Task: estimate the OFR2 result for scheelite-type YVO4 ((100) biaxial strain, ε = +2.4%).
Answer: calculated band-gap energy 2.93 eV
In experiments on unstrained YVO4 (I41/amd), the band gap is 3.5 eV.

Task: estimate the GGA-PBEsol result for FeRu2 in #139.
Answer: calculated band-gap energy 0.00 eV

Q: What does HSE06 hybrid DFT give for K2NiF4-type Ba2SnO4 ([110]–[001] shear strain: +1.5%)?
A: The calculated band-gap energy is 4.43 eV.

Q: What does r2SCAN meta-GGA give for Sb2AsS2 in C2/m (+2.25% biaxial strain in the (001) plane)?
A: The calculated band-gap energy is 0.29 eV.